First-principles data

amorphous HfO2 film surface with an areal OH density of 6.7/nm², reaction O-H* + HfCp(NMe2)3 → O-Hf(C5H5)(NMe2)2* + HNMe2 (HfCp(NMe2)3 = (cyclopentadienyl)tris(dimethylamido)hafnium) at a full inhibitor layer of benzotriazole (bound by benzotriazole + OH* → C6H4N3* + H2O; 4.2 per nm²), supercell area of 1.19 nm² | optB88-vdW//r2SCAN+rVV10 (remark: not checked against measurements; a surface atom is drawn up, over an unknown barrier; from a constrained structure, not a true saddle; one patch of a glass that a learned potential made) | apparent barrier (transition state vs. separated reactants): 3.22 eV | energy barrier with respect to the adsorbed state: 4.41 eV | shift of the transition-state energy by the inhibitor, inhibited less uninhibited surface, each at its best site: 4.96 eV